Calculated properties

## 4H-SiC, carbon-on-silicon antisite defect next to a fluorine substitutional on carbon, Si_h–C_k site pair, total magnetization 1 μ_B (q = 0) and 0 μ_B (q = -1)
DD-r2SCAN results
remark: such barriers missed their lab check, and real ones can be far lower
classical capture barrier from the configuration-coordinate curves (electron capture at charge 0): 0.00 eV
Marcus capture barrier (electron capture at charge 0): 0.02 eV

## ordered Hf₀.₅Zr₀.₅O₂ (Pc, monoclinic), gold substitutional on hafnium, total spin moment of 0 μB in the -1 charge state and 1 μB in the -2 charge state
r²SCAN results
remark: such barriers missed their lab check, and real ones can be far lower
classical capture barrier from the configuration-coordinate curves (electron capture at charge -1): 0.23 eV
Marcus capture barrier (electron capture at charge -1): 0.24 eV

## monoclinic HfO₂ (P2₁/c, monoclinic), nickel in an interstitial position, total spin moment of 1 μB in the +3 charge state and 0 μB in the +2 charge state
HSE results
remark: the host also self-traps holes; such barriers missed their lab check, and real ones can be far lower
classical capture barrier from the configuration-coordinate curves (hole capture at charge +2): 0.04 eV
Marcus capture barrier (hole capture at charge +2): 0.04 eV

## monoclinic ZrO₂ (P2₁/c, monoclinic), iron substitutional on zirconium, total spin moment of 4 μB in the 0 charge state and 5 μB in the -1 charge state
DD-r2SCAN results
remark: the spin is unsure; such barriers missed their lab check, and real ones can be far lower
classical capture barrier from the configuration-coordinate curves (electron capture at charge 0): 2.30 eV

## diamond cubic Si, substitutional gold impurity next to a substitutional sulfur impurity, total spin moment of 2 μB in the +1 charge state and 1 μB in the 0 charge state
HISS results
remark: the spin is unsure; from an extrapolated curve; such barriers missed their lab check, and real ones can be far lower
classical capture barrier from the configuration-coordinate curves (electron capture at charge +1): 0.55 eV
classical capture barrier from the configuration-coordinate curves (hole capture at charge 0): 0.34 eV

## β-Si₃N₄, carbon substitutional on silicon, total spin moment of 0 μB in the -2 charge state and 1 μB in the -3 charge state
HSE results
remark: one charge is never the lowest (negative U); one vibration describes it poorly; such barriers missed their lab check, and real ones can be far lower
classical capture barrier from the configuration-coordinate curves (electron capture at charge -2): 1.04 eV

## wurtzite GaN (P63mc), Ca on Ga's site next to a vacancy of Ga, net spin 2 μB at charge +2 and 1 μB at charge +1
r²SCAN results
remark: the same atoms are lower as another defect; one charge would lose its carrier to a band; such barriers missed their lab check, and real ones can be far lower
classical capture barrier from the configuration-coordinate curves (hole capture at charge +1): 0.19 eV

## bixbyite In2O3 (Ia-3), N on O's site, net spin 0 μB at charge +5 and 1 μB at charge +4
HSE results
remark: it has rearranged away from the named sites; an unsure charge correction; the same atoms are lower as another defect; from an extrapolated curve; such barriers missed their lab check, and real ones can be far lower
classical capture barrier from the configuration-coordinate curves (electron capture at charge +5): 0.21 eV